DFT results

Q: What does LAK on r2SCAN geometries give for a Zn atom (bonded to 4 O at 1.91 to 2.07 Å) in amorphous InGaZnO4 (defect-free, quenched sample 1) (remark: such values missed their lab check; a learned potential made the glass)?
A: The quadrupole coupling C_Q of ⁶⁷Zn is 15.6 MHz.

Task: estimate the r²SCAN result for a Zn atom (bonded to 4 O at 1.95 to 2.06 Å) in amorphous indium zinc oxide with an atomic In:Zn ratio of 1:3 (undefected host, quenched structure no. 2) (remark: such values missed their lab check; a learned potential made the glass).
Answer: quadrupole coupling C_Q of ⁶⁷Zn 22.6 MHz and field-gradient asymmetry η 0.74

Q: What does HSE06 on r2SCAN geometries give for a Zn atom (bonded to 4 O; 3.94 Å from the defect) at interstitial H (charge -1; as H on metal; nearest metals Zn at 1.6 Å, In at 1.9 Å, Zn at 2.7 Å, Zn at 2.8 Å and Zn at 2.8 Å) in amorphous indium zinc oxide with an atomic In:Zn ratio of 1:2 (remark: such values missed their lab check; a learned potential made the glass; the structure isn't a minimum in HSE06; usually not the lowest form at this charge)?
A: The quadrupole coupling C_Q of ⁶⁷Zn is 26.4 MHz.

Task: estimate the LAK on r2SCAN geometries result for a Zn atom (bonded to 5 O at 1.99 to 2.17 Å) in a-In–Ga–Zn–O with cation ratio In:Ga:Zn = 2:1:2 (undefected host, quenched structure no. 3) (remark: such values missed their lab check; a learned potential made the glass).
Answer: quadrupole coupling C_Q of ⁶⁷Zn -10.2 MHz

Q: What does r²SCAN give for a Zn atom (bonded to 4 O; 2.95 Å from the defect) at an O vacancy (charge 0; the missing O was bonded to 4 Zn; nearest metals Zn at 1.7 Å, Zn at 1.9 Å, Zn at 2.1 Å, Zn at 2.8 Å and Zn at 2.9 Å) in amorphous In-Zn oxide (In:Zn = 1:5) (remark: such values missed their lab check; a learned potential made the glass; it may ionize in a larger cell)?
A: The quadrupole coupling C_Q of ⁶⁷Zn is 16.0 MHz and the field-gradient asymmetry η is 0.43.

Q: What does HSE06 on r2SCAN geometries give for a Zn atom (bonded to 4 O; 3.66 Å from the defect) at interstitial H (charge +1; as a hydroxyl; nearest metals Zn at 2.3 Å, In at 2.5 Å, Zn at 2.6 Å, In at 2.7 Å and Zn at 3.2 Å) in a-In–Ga–Zn–O with cation ratio In:Ga:Zn = 1:1:2 (remark: such values missed their lab check; a learned potential made the glass)?
A: The quadrupole coupling C_Q of ⁶⁷Zn is 31.6 MHz.

Task: estimate the LAK on r2SCAN geometries result for a Zn atom (bonded to 5 O at 2.04 to 2.15 Å) in amorphous indium zinc oxide with an atomic In:Zn ratio of 1:1 (undefected host, quenched structure no. 3) (remark: such values missed their lab check; a learned potential made the glass).
Answer: quadrupole coupling C_Q of ⁶⁷Zn 15.4 MHz

Q: What does r²SCAN give for a Zn atom (bonded to 3 O and 1 H; to 4 O without the defect; 2.12 Å from the defect) at an O vacancy holding one H (charge +1; as H on metal; the missing O was bonded to 1 Ga and 3 Zn; nearest metals Zn at 1.5 Å, Zn at 2.1 Å, Zn at 2.1 Å, Ga at 2.4 Å and Zn at 3.4 Å) in amorphous gallium zinc oxide with an atomic Ga:Zn ratio of 1:5 (remark: such values missed their lab check; a learned potential made the glass)?
A: The quadrupole coupling C_Q of ⁶⁷Zn is 41.2 MHz and the field-gradient asymmetry η is 0.30.

Task: estimate the HSE06 on r2SCAN geometries result for a Zn atom (bonded to 5 O; 3.57 Å from the defect) at interstitial H (charge +1; as a hydroxyl; nearest metals Zn at 2.3 Å, Zn at 2.4 Å, Ga at 2.5 Å, Zn at 2.5 Å and Zn at 2.6 Å) in amorphous Ga-Zn oxide (Ga:Zn = 1:2) (remark: such values missed their lab check; a learned potential made the glass; the sign means little, as η is near 1).
Answer: quadrupole coupling C_Q of ⁶⁷Zn 12.2 MHz

Task: estimate the HSE06 on r2SCAN geometries result for a Zn atom (bonded to 3 O; to 4 O without the defect; 2.45 Å from the defect) at an O vacancy (charge 0; the missing O was bonded to 1 In, 1 Ga and 1 Zn; nearest metals Ga at 1.7 Å, In at 1.8 Å, Zn at 2.5 Å, Zn at 3.3 Å and Zn at 3.5 Å) in a-In–Ga–Zn–O with cation ratio In:Ga:Zn = 1:3:6 (remark: such values missed their lab check; a learned potential made the glass).
Answer: quadrupole coupling C_Q of ⁶⁷Zn 45.9 MHz

Q: What does r²SCAN give for a Zn atom (bonded to 3 O; 3.74 Å from the defect) at an O vacancy (charge 0; the missing O was bonded to 1 In, 1 Ga and 1 Zn; nearest metals In at 1.1 Å, Zn at 1.8 Å, Ga at 2.9 Å, Zn at 3.1 Å and Zn at 3.3 Å) in a-In–Ga–Zn–O with cation ratio In:Ga:Zn = 1:1:4 (remark: such values missed their lab check; a learned potential made the glass)?
A: The quadrupole coupling C_Q of ⁶⁷Zn is 53.6 MHz and the field-gradient asymmetry η is 0.41.

Q: What does r2SCAN with semicore states give for a Zn atom (bonded to 5 O at 2.03 to 2.21 Å) in amorphous gallium zinc oxide with an atomic Ga:Zn ratio of 1:1 (undefected host, quenched structure no. 2) (remark: such values missed their lab check; a learned potential made the glass)?
A: The quadrupole coupling C_Q of ⁶⁷Zn is 13.9 MHz.

Q: What does HSE06 on r2SCAN geometries give for a Zn atom (bonded to 3 O; to 4 O without the defect; 3.55 Å from the defect) at an O vacancy holding one H (charge +1; as H on metal; the missing O was bonded to 2 In and 2 Zn; nearest metals Zn at 2.0 Å, In at 2.2 Å, Zn at 2.2 Å, In at 2.3 Å and Ga at 3.7 Å) in amorphous In-Ga-Zn oxide (In:Ga:Zn = 5:1:6) (remark: such values missed their lab check; a learned potential made the glass)?
A: The quadrupole coupling C_Q of ⁶⁷Zn is 51.3 MHz.

Q: What does LAK on r2SCAN geometries give for a Zn atom (bonded to 4 O; 3.96 Å from the defect) at an O vacancy (charge 0; the missing O was bonded to 3 Ga; nearest metals Ga at 1.4 Å, Ga at 1.7 Å, Ga at 1.9 Å, Zn at 3.5 Å and Zn at 3.5 Å) in a-In–Ga–Zn–O with cation ratio In:Ga:Zn = 1:3:2 (remark: such values missed their lab check; a learned potential made the glass)?
A: The quadrupole coupling C_Q of ⁶⁷Zn is -11.8 MHz.

Task: estimate the LAK on r2SCAN geometries result for a Zn atom (bonded to 5 O at 1.98 to 2.20 Å) in amorphous In-Ga-Zn oxide (In:Ga:Zn = 2:1:1) (defect-free, quenched sample 4) (remark: such values missed their lab check; a learned potential made the glass).
Answer: quadrupole coupling C_Q of ⁶⁷Zn -19.8 MHz

Q: What does HSE06 on r2SCAN geometries give for a Zn atom (neighbours O at 1.92, 2.09 and 2.13 Å; H at 1.54 Å; nearest metal Zn at 3.04 Å; 1.54 Å from the defect) at an O vacancy holding one H (charge -1; as H on metal; the missing O was bonded to 1 In, 2 Ga and 1 Zn; nearest metals Ga at 1.3 Å, In at 1.7 Å, Zn at 2.7 Å, Ga at 3.1 Å and Zn at 3.3 Å) in a-In–Ga–Zn–O with cation ratio In:Ga:Zn = 2:1:3 (remark: such values missed their lab check; a learned potential made the glass; metals trap two of the electrons, and in HSE06 such forms are almost never as stable as charge +1)?
A: The quadrupole coupling C_Q of ⁶⁷Zn is -39.6 MHz and the field-gradient asymmetry η is 0.30.

Q: What does LAK on r2SCAN geometries give for a Zn atom (neighbours O at 1.92, 1.97 and 1.98 Å; H at 1.68 Å; nearest metal Ga at 3.04 Å; 1.68 Å from the defect) at interstitial H (charge -1; as H on metal; nearest metals Zn at 1.7 Å, In at 2.0 Å, In at 2.6 Å, Zn at 3.0 Å and Ga at 3.1 Å) in a-In–Ga–Zn–O with cation ratio In:Ga:Zn = 1:2:1 (remark: such values missed their lab check; a learned potential made the glass; usually not the lowest form at this charge)?
A: The quadrupole coupling C_Q of ⁶⁷Zn is 17.2 MHz and the field-gradient asymmetry η is 0.62.

Task: estimate the LAK on r2SCAN geometries result for a Zn atom (bonded to 4 O; 3.51 Å from the defect) at interstitial H (charge -1; as a hydroxyl; nearest metals Ga at 2.3 Å, Zn at 2.5 Å, Zn at 2.5 Å, Zn at 2.5 Å and Ga at 2.6 Å) in amorphous In-Ga-Zn oxide (In:Ga:Zn = 4:2:3) (remark: such values missed their lab check; a learned potential made the glass; it may ionize in a larger cell; metals trap two of the electrons, and in HSE06 such forms are almost never as stable as charge +1).
Answer: quadrupole coupling C_Q of ⁶⁷Zn -28.0 MHz

Task: estimate the HSE06 on r2SCAN geometries result for a Zn atom (bonded to 4 O; 3.76 Å from the defect) at an O vacancy holding one H (charge +1; as H on metal; the missing O was bonded to 3 In; nearest metals In at 2.0 Å, In at 2.3 Å, In at 2.5 Å, Zn at 3.6 Å and In at 3.7 Å) in a-In–Ga–Zn–O with cation ratio In:Ga:Zn = 3:1:2 (remark: such values missed their lab check; a learned potential made the glass).
Answer: quadrupole coupling C_Q of ⁶⁷Zn 26.4 MHz

Task: estimate the r²SCAN result for a Zn atom (bonded to 4 O; 3.73 Å from the defect) at interstitial H (charge -1; as a hydroxyl; nearest metals Ga at 2.3 Å, Ga at 2.4 Å, Ga at 2.5 Å, In at 2.5 Å and In at 2.8 Å) in a-In–Ga–Zn–O with cation ratio In:Ga:Zn = 2:3:1 (remark: such values missed their lab check; a learned potential made the glass; it may ionize in a larger cell; metals trap two of the electrons, and in HSE06 such forms are almost never as stable as charge +1).
Answer: quadrupole coupling C_Q of ⁶⁷Zn -23.6 MHz and field-gradient asymmetry η 0.47

Q: What does r²SCAN give for a Zn atom (bonded to 4 O at 1.92 to 1.98 Å) in a-In–Ga–Zn–O with cation ratio In:Ga:Zn = 2:2:1 (undefected host, quenched structure no. 1) (remark: such values missed their lab check; a learned potential made the glass)?
A: The quadrupole coupling C_Q of ⁶⁷Zn is 13.5 MHz and the field-gradient asymmetry η is 0.58.